According to r2SCAN+rVV10, the neutral S vacancy (VS) (site 1 of 5) in Hg2Zn6S5Se3 [#160] (48-atom supercell, referenced to the pure elements) has an E_form of 1.0 eV.
At the r2SCAN+rVV10 level, the neutral Nb vacancy (VNb) (next to 2 As and 4 P) in ordered NbAs0.25P0.75 [#7] (32-atom supercell, referenced to the pure elements) shows an E_form of 4.6 eV.
According to r2SCAN meta-GGA, neutral Nb on the Hf site (NbHf) (site 4 of 4) in Hf4NbCN4 [#8] (30-atom supercell, referenced to the pure elements) has an E_form of 1.1 eV.
At the DFT (PBEsol) level, a neutral Al vacancy (site 1 of 3) in Sr2CaAg2Al7 [C2/m] (36-atom cell, from the pure elements) shows an E_form of 1.5 eV.
According to rVV10, neutral interstitial Pt (Pt_{i}) in HfPt4Se10 [#164] (45-atom supercell, referenced to the pure elements) has an E_form of 1.0 eV.
According to DFT (PBEsol), the neutral Au vacancy (VAu) in BaAuCu [#187] (24-atom supercell, referenced to the pure elements) has an E_form of 1.6 eV.
According to r2SCAN meta-GGA, a neutral Ba interstitial in Ba2TiSnO6 [Amm2] (30-atom cell, from the pure elements) has an E_form of 9.8 eV.
According to vdW-DF2, neutral Hf on the Ir site (HfIr) in Hf3Ir2Au3 [#189] (24-atom supercell, referenced to the pure elements) (remark: doubtful: it includes the strain energy of another functional's geometry) has an E_form of 4.2 eV.
At the r2SCAN meta-GGA level, neutral Hg on the Te site (HgTe) (next to 2 Cd and 2 Hg) in BeCd2HgTe4 [#25] (32-atom supercell, referenced to the pure elements) shows an E_form of 1.7 eV.
According to MS0, the neutral S vacancy (VS) (site 4 of 4) in NbMo2ReS8 [#44] (24-atom supercell, referenced to the pure elements) (remark: doubtful: it includes the strain energy of another functional's geometry) has an E_form of 2.7 eV.
At the DFT (PBEsol) level, neutral As on the Ga site (AsGa) (site 3 of 3) in In4Ga3PAs6 [#1] (28-atom supercell, referenced to the pure elements) shows an E_form of 1.8 eV.
At the r2SCAN meta-GGA level, a neutral In vacancy (site 4 of 4) in In7As5Sb2 [I-4m2] (28-atom cell, from the pure elements) shows an E_form of 3.9 eV.
According to r2SCAN+rVV10, neutral interstitial Sn (Sn_{i}) in Sr2PdNi3Sn4 [#115] (30-atom supercell, referenced to the pure elements) (remark: doubtful: it includes the strain energy of another functional's geometry) has an E_form of 1.5 eV.
According to DFT (PBEsol), the neutral Mn vacancy (VMn) (6-fold site) in CaMn7O12 [#204] (40-atom supercell, referenced to the pure elements) (remark: not the ground state) has an E_form of 2.6 eV.
According to SCAN+rVV10, a neutral O interstitial in MgZn6O7 [Imm2] (28-atom cell, from the pure elements) (remark: doubtful: it includes the strain energy of another functional's geometry) has an E_form of 1.4 eV.
According to DFT (PBEsol), neutral Mo on the Pt site (MoPt) in Mo6PtAl [#115] (32-atom supercell, referenced to the pure elements) has an E_form of 0.8 eV.
At the r2SCAN meta-GGA level, the neutral Sc vacancy (VSc) in SrScAs [#129] (48-atom supercell, referenced to the pure elements) shows an E_form of 0.8 eV.
According to BEEF-vdW, the neutral Ta vacancy (VTa) in Ti2TaNbC4 [#166] (32-atom supercell, referenced to the pure elements) (remark: doubtful: it includes the strain energy of another functional's geometry) has an E_form of 6.3 eV.
At the DFT (PBEsol) level, a neutral Ga-on-In antisite (site 1 of 2) in In3Ga2N5 [Imm2] (30-atom cell, from the pure elements) shows an E_form of -1.1 eV.
According to BEEF-vdW, the neutral Rb vacancy (VRb) (5-fold site) in RbSO2H [#12] (40-atom supercell, referenced to the pure elements) (remark: doubtful: it includes the strain energy of another functional's geometry) has an E_form of 3.9 eV.
According to SOGGA, the neutral Ba vacancy (VBa) in BaSrPdAg [#216] (32-atom supercell, referenced to the pure elements) has an E_form of 2.1 eV.
According to SevenNet-l3i5 (machine-learned potential), the neutral Br vacancy (VBr) in Rb2SeF4Br2 [#139] (36-atom supercell, referenced to the pure elements) has an E_form of 0.8 eV.
According to PET-MAD-S 1.6+D3(BJ) (machine-learned potential), neutral interstitial Sr (Sr_{i}) in RaSr3S4 [#65] (32-atom supercell, referenced to the pure elements) has an E_form of 3.8 eV.
At the MACE-MPA-0 (machine-learned potential) level, a neutral Zn vacancy (next to 10 Ag) in LaAg9Zn3 [P-1] (26-atom cell, from the pure elements) shows an E_form of 0.9 eV.
According to r2SCAN meta-GGA, neutral Ir on the vanadium site (Ir_{V}) in VIr2Co [#123] (32-atom supercell, referenced to the pure elements) has an E_form of 2.6 eV.
According to DFT (PBEsol), neutral Hf on the Fe site (HfFe) in MgScHfFe [#99] (32-atom supercell, referenced to the pure elements) has an E_form of 2.1 eV.
According to SevenNet-l3i5 (machine-learned potential), a neutral O interstitial (O_{i}) in MgAu4CuAl2 [#166] (32-atom supercell, referenced to the pure elements) has an E_form of -2.4 eV.
According to r2SCAN+rVV10, the neutral Ni vacancy (VNi) (next to 4 Co, 6 Fe and 2 Ni) in Fe4Co3Ni3 [#6] (40-atom supercell, referenced to the pure elements) (remark: doubtful: it includes the strain energy of another functional's geometry) has an E_form of 1.5 eV.
At the DFT (PBEsol) level, the neutral Si vacancy (VSi) in Mg2RhSi [#194] (32-atom supercell, referenced to the pure elements) shows an E_form of 2.7 eV.
According to r2SCAN+D3(BJ), the neutral Se vacancy (VSe) (site 2 of 4) in SnPt2S2Se4 [#156] (36-atom supercell, referenced to the pure elements) has an E_form of 2.3 eV.
According to BEEF-vdW, neutral Zn on the Ga site (ZnGa) in ZnGaNO [#26] (32-atom supercell, referenced to the pure elements) (remark: doubtful: it includes the strain energy of another functional's geometry) has an E_form of 2.4 eV.
At the r2SCAN meta-GGA level, the neutral As vacancy (VAs) (site 3 of 5) in Ga2Al6As5Sb3 [#8] (48-atom supercell, referenced to the pure elements) shows an E_form of 4.2 eV.